We ran DFT (r2SCAN) on orthorhombic FeS2 ((001) biaxial strain, ε = +1.5%) and found that its first-shell S bond distance (max.) is 2.260 Å and its strain along the (001) plane normal is -0.662 %.
We ran HSE06+D3 on S1 Se1 Si1 (#46) (at 6 GPa) and found that its first-shell S bond distance (max.) is 2.114 Å and its volume change is -25.18 %.
When ordered Mg0.5Zn0.5Se0.5S0.5 (#1) ((001) biaxial strain, ε = +1.2%) is calculated with DFT (r2SCAN), the first-shell S bond distance (max.) is 2.511 Å and the strain along the (001) plane normal is -1.052 %.
When bismuthinite (Bi2S3) (Pnma) is calculated with HSE06+D3, the first-shell S bond distance (max.) is 3.032 Å.
When Al1 Ga1 S2 Se1 (#8) (uniaxial strain ε = -2.4% along [010]) is calculated with DFT (r2SCAN), the first-shell S bond distance (max.) is 2.331 Å and the average transverse strain is 0.465 %.
When Pt3 S2 Se3 Te1 (#8) (uniaxial strain ε = -3% along [010]) is calculated with r²SCAN+D3(BJ), the first-shell S bond distance (max.) is 2.433 Å and the average transverse strain is 1.953 %.
We ran DFT (r2SCAN) on GaS (Pnnm) and found that its first-shell S bond distance (max.) is 2.335 Å.
When Au2SbAsS4 (P1) (-3% biaxial strain in the (010) plane) is calculated with DFT (r2SCAN), the first-shell S bond distance (max.) is 2.767 Å and the strain along the (010) plane normal is 2.688 %.
When Hf2 S6 Zr1 (#8) (uniaxial strain ε = -1% along [100]) is calculated with DFT (r2SCAN), the first-shell S bond distance (max.) is 2.618 Å and the average transverse strain is 0.494 %.
We ran DFT (r2SCAN) on Al1 Ga1 S3 (#9) (uniaxial strain ε = +1.5% along [001]) and found that its first-shell S bond distance (max.) is 2.337 Å and its average transverse strain is -0.389 %.
When ordered Cd0.5Mg0.5S (#31) is calculated with DFT (r2SCAN), the first-shell S bond distance (max.) is 2.548 Å.
We ran DFT (r2SCAN) on Mg1 Pb2 S1 Se2 (#44) (uniaxial strain ε = -0.75% along [100]) and found that its first-shell S bond distance (max.) is 3.100 Å and its average transverse strain is 0.207 %.
When Cu2 K2 S4 Th1 (#12) (at 4.5 GPa) is calculated with hybrid DFT (HSE06), the first-shell S bond distance (max.) is 2.387 Å and the volume change is -8.743 %.
We ran DFT (r2SCAN) on Ga2 S1 Se1 Te2 Zn1 (#1) ((100) biaxial strain, ε = -3%) and found that its first-shell S bond distance (max.) is 2.353 Å and its strain along the (100) plane normal is 2.448 %.
When Ag2 S3 Si1 (#9) (at 6 GPa) is calculated with DFT-PBEsol, the first-shell S bond distance (max.) is 2.467 Å and the volume change is -8.197 %.
When H3 S2 (#1) (at 1.5 GPa) is calculated with HSE06+D3, the first-shell S bond distance (max.) is 1.352 Å and the volume change is -16.05 %.
When In4 Lu1 S8 Sc1 (#12) ((010) biaxial strain, ε = -3%) is calculated with DFT (r2SCAN), the first-shell S bond distance (max.) is 2.664 Å and the strain along the (010) plane normal is 3.879 %.
We ran r²SCAN+D3(BJ) on Pd1 Pt1 S8 Sn2 (#2) ((100) biaxial strain, ε = +2.4%) and found that its first-shell S bond distance (max.) is 2.587 Å and its strain along the (100) plane normal is -2.045 %.
We ran DFT-PBEsol on Bi1 In1 S2 (#12) (at 4 GPa) and found that its first-shell S bond distance (max.) is 2.699 Å and its volume change is -7.068 %.
We ran DFT (r2SCAN) on Pb2Hg4Se3S3 (P1) (+3% biaxial strain in the (001) plane) and found that its first-shell S bond distance (max.) is 3.052 Å.
We ran r²SCAN+D3(BJ) on As1 S2 Sb2 (#12) (at 1 GPa) and found that its first-shell S bond distance (max.) is 2.698 Å and its volume change is -2.882 %.
When S1 Se1 Te4 Zn6 (#23) ((010) biaxial strain, ε = -2.4%) is calculated with hybrid DFT (HSE06), the first-shell S bond distance (max.) is 2.435 Å and the strain along the (010) plane normal is 1.974 %.
When ordered SnS1.5Se0.5 (#46) ((001) biaxial strain, ε = -1%) is calculated with DFT (r2SCAN), the first-shell S bond distance (max.) is 2.594 Å and the strain along the (001) plane normal is 0.515 %.
When Ga1 Rh1 S1 (#31) (uniaxial strain ε = -2% along [010]) is calculated with hybrid DFT (HSE06), the first-shell S bond distance (max.) is 2.495 Å and the average transverse strain is 0.729 %.